Calculated properties

[DFT (r2SCAN)] Ir₃B₂ (Fdd2, no. 43), (010) facet, 9.0 Å film: surface energy σ = 2.78 J/m2
[DFT (r2SCAN)] RhPt₅ (P4/mmm, no. 123), (110) facet, 5.8 Å film: surface energy σ = 2.15 J/m2
[DFT (r2SCAN)] YCo₂Ge₂ (P4/nmm, no. 129), (100) facet, 6.0 Å film: surface energy σ = 1.60 J/m2
[PET-MAD-S 1.6 (machine-learned potential)] SrScCuSSe2 (Cmcm), (110) surface, 7.5 Å film: surface energy σ = 0.67 J/m2
[DFT (LDA)] Ti₃VC₂N₂ (C2/m, no. 12), (010) facet, 7.5 Å film (remark: doubtful: it includes the strain energy of another functional's geometry): surface energy σ = 3.46 J/m2
[r²SCAN+D3(BJ)] Mg4NbRh5 (P4/mmm), (110) surface, 8.8 Å film: surface energy σ = 2.14 J/m2
[hybrid DFT (HSE06)] Pd₃AuZn₄ (P4/mmm, no. 123), (110) facet, 4.1 Å film (remark: doubtful: it includes the strain energy of another functional's geometry): surface energy σ = 1.19 J/m2
[hybrid DFT (HSE06)] TaNi₄Ga (C2/m, no. 12), (010) facet, 7.8 Å film (remark: doubtful: it includes the strain energy of another functional's geometry): surface energy σ = 2.36 J/m2
[DFT (r2SCAN)] Pd₄CuIn (C2/m, no. 12), (110) facet, 10.4 Å film: surface energy σ = 1.64 J/m2
[SCAN] Ba₂SrS₃ (P-3m1, no. 164), (10-10) facet, 3.8 Å film (remark: doubtful: it includes the strain energy of another functional's geometry): surface energy σ = 0.81 J/m2
[hybrid DFT (HSE06)] BaAg₂Sb₂ (P4/nmm, no. 129), (110) facet, 7.2 Å film (remark: doubtful: it includes the strain energy of another functional's geometry): surface energy σ = 0.59 J/m2
[DFT-PBEsol] Sn3TeSe3 (P21/m), (100) surface, 8.8 Å film: surface energy σ = 0.17 J/m2
[DFT-PBEsol] AlTiSiN (P6₃mc, no. 186), (11-20) facet, 5.7 Å film (remark: doubtful: the cells may differ in a second way, such as a distortion that only some of them made, so their differences needn't come from the stated change): surface energy σ = 0.97 J/m2
[PET-OMAD-S (machine-learned potential)] SrPdIn4 (P21/m), (100) surface, 4.4 Å film: surface energy σ = 0.78 J/m2
[HISS] Fe₂Pd₅ (C2/c, no. 15), (001) facet, 10.5 Å film (remark: doubtful: it includes the strain energy of another functional's geometry): surface energy σ = 1.56 J/m2
[DFT-PBEsol] HfV2Ga4 (I4/mmm), (101) surface, 12.0 Å film: surface energy σ = 1.73 J/m2